First-principles data

Within PBEsol+DMFT, FePt2Ni (P4/mmm, No. 123) (ε_biax = +1% in the (001) plane, all other strains zero) is found to have a computed Eg of 0.0 eV. BiMoN3 (Pmc2_1, No. 26) was studied in GGA-PBEsol (remark: doubtful: two programs disagree under PBEsol), where its ΔEf equals 0.1 eV atom⁻¹. Fr2CuAgO4 (Amm2) was studied in HSE06 hybrid DFT, where its lowest optical phonon frequency at Γ (imaginary shown as negative) equals 38.76 cm-1. Within HSE06 hybrid DFT, antiperovskite Mg3NAs (Pm-3m, No. 221) (pressure: 2.5 GPa) is found to have a unit-cell parameter a of 4.163 Å, a mass density of 3.724 g/cc, an average nearest-neighbor distance of 2.254 Å, a shortest As–X distance (X in the first shell) of 2.944 Å, a longest As bond length in the first coordination shell of 2.944 Å and a volume change of -2.454 %. Sc4Ga3N7 (R3m, No. 160) was studied in GGA-PBEsol (remark: doubtful), where its εs equals 74. Within r2SCAN meta-GGA, Li2CdSiSe2STe (Cm) is found to have a mass density of 4.004 g/cc, an average nearest-neighbor distance of 2.351 Å, a unit-cell parameter a of 8.220 Å, a unit-cell parameter b of 8.172 Å, a lattice parameter c of 7.026 Å and a conventional unit-cell parameter β of 124.0 °. Within r2SCAN meta-GGA, Fe2GaB2 (Cmmm, No. 65) is found to have a computed Eg of 0.0 eV. GeSi5C5Sn (P3m1, No. 156) was studied in GFN1-xTB (tight binding), where its D(E) averaged from about 0.4 eV below to about 0.4 eV above EF equals 0.080 states/eV per atom. MgHgTe2 (P-4m2) was studied in r2SCAN meta-GGA, where its mass density equals 5.758 g/cc, its average nearest-neighbor distance equals 2.810 Å, its mean separation ⟨d⟩ between mercury and its 4 closest neighbors equals 2.849 Å and its mean separation ⟨d⟩ between magnesium and its 4 closest neighbors equals 2.797 Å. Within PET-MAD-S 1.6+D3(BJ) (machine-learned potential), Fr2CuAgTiS4 (C222, No. 21) is found to have a mean atomic volume of 27 Å3/atom. Within HSE06 hybrid DFT, MgYIr2Ga2 (P-3m1, No. 164) (+2% (0001) biaxial strain) is found to have a computed Eg of 0.0 eV. MgB2Se4 (I4/m) was studied in PET-OMat-S+D3(BJ) (machine-learned potential), where its bulk elastic modulus equals 33 GPa. Within HSE06+D3(BJ), 2H-TaSe2 (+0.8% strain applied along the [1-100] axis) (remark: without LO-TO splitting) is found to have an ω_max(Γ) of 284 cm-1. scheelite-type BaWO4 (I41/a) (started as I41/a) was studied in GGA-PBEsol, where its mean atomic volume equals 16 Å3/atom. Sn2HfSiO8 (C2/m) was studied in PET-MAD-S 1.6 (machine-learned potential), where its bulk elastic modulus equals 224 GPa. Rb2Cu2HfS4 (C222, No. 21) (+1.5% strain applied along the [001] axis) was studied in GGA-PBEsol (remark: without LO-TO splitting), where its ω_max(Γ) equals 382 cm-1.